crystal & symmetry & functional & V/N [Å³ per atom] \\
\hline
Co3AgCu4 & Pmm2, #25 & EAM (force field) & 12.4 \\